Calculated properties

| Compound | Space group | Theory | Result |
|---|---|---|---|
| YSc2In2N5 | R-3m | DFT (PBEsol) | cell length a 3.293 Å; unit cell dimension c 39.29 Å; density 6.460 g/cm^3; avg. NN distance rNN 2.296 Å; shortest N–X distance (X in the first shell) 2.254 Å; longest N–neighbour distance in the first coordination sphere 2.345 Å |
| W2V2S5Se3 | P3m1 | PBE+D3(BJ) | E_f -0.85 eV/atom |